First-principles data

We ran DFT-HSE06 on Li2MgBr4 (Cmmm) (+0.75% shear strain between [100] and [001]) (remark: without LO-TO splitting) and found that its highest zone-center phonon is 334 cm⁻¹.
When CsAlC2S5O (P1) is calculated with SevenNet-0 (machine-learned potential), the formation energy is -0.54 eV per atom.
When GaAlS₃ (Cc) is calculated with DFT-PBEsol, the volume is 21.3 Å³ per atom.
We ran PET-OMat-S+D3(BJ) (machine-learned potential) on CdHgZn₄Se₆ (P3m1) and found that its shear modulus (Hill average) is 20.20 GPa, its Young's modulus (Hill average) is 54.11 GPa, its elastic constant C11 is 81.24 GPa, its elastic constant C12 is 43.37 GPa, its elastic constant C13 is 37.74 GPa and its elastic constant C33 is 107.6 GPa.
When ScAlIn (F-43m) is calculated with DFT-r2SCAN, the formation energy is -0.21 eV per atom.
When ZrNbPd₂Ga₂ (Pm) is calculated with DFT-HSE06, the calculated band gap is 0.00 eV.
When CaAl₂Ge₂ (C2/m) is calculated with DFT-r2SCAN, the calculated band gap is 0.00 eV.
When alpha-Ta₂C is calculated with DFT-r2SCAN, the lowest optical phonon at the zone centre (negative if imaginary) is 123.5 cm⁻¹.
We ran DFT-r2SCAN on Ti₂Pd₂Cu₂InAl (P4̄m2) and found that its formation energy is -0.50 eV per atom.
We ran Stillinger-Weber (force field) on Hg4SSe2Te (P3m1) and found that its volume is 28.6 Å³ per atom.
We ran r2SCAN+rVV10 on InGa₃PSb₃ (P3m1) and found that its volume is 27.8 Å³ per atom.
We ran DFT-r2SCAN on SrAl₂Te₂Se₂ (Pnc2) and found that its mean electronic relative permittivity is 5.573 and its long-wavelength refractive index (mean over directions) is 2.361.
We ran optPBE-vdW on Ti₃VMo₂Ru₂N₄ (C2) and found that its volume is 11.9 Å³ per atom.
When Mg₃HgS₄ (P4̄3m) (ε_[001] = -1.5%, uniaxial) is calculated with DFT-r2SCAN, the volume is 23.3 Å³ per atom.
When LaAlPAs (R3m) is calculated with MS1 (remark: doubtful), the electron effective mass is 0.99 electron masses.
When Au₂AsPSe₈ (P1) is calculated with r2SCAN+D3(BJ), the formation energy is -0.03 eV per atom.
We ran r2SCAN50 on Ti₄Pt₄GeSi₃ (I4̄2m) and found that its calculated smallest direct gap is 3.701 eV.
When AuAg2 (C2/m) (-2.25% biaxial strain in the (001) plane) is calculated with OFR2, the volume is 16.6 Å³ per atom.
When Mg₂ZnSi (Amm2) is calculated with DFT-PBEsol, the formation energy is -0.08 eV per atom.
We ran DFT-PBEsol on LuGeS (P4/nmm) and found that its calculated band gap is 0.00 eV.
When Zr₂GeSiO₈ (C2/m) is calculated with DFT-PBEsol (remark: doubtful), the mean electronic relative permittivity is 4.798 and the long-wavelength refractive index (mean over directions) is 2.191.
We ran LAK on Mg₂SeTe (R3̄m) and found that its volume is 23.9 Å³ per atom.
When Ga₃SbNAs₃ (Pmm2) is calculated with rev-vdW-DF2, the calculated band gap is 0.00 eV.
When InLaPt₂Al₂ (P3̄m1) is calculated with mBEEF, the formation energy is -0.97 eV per atom.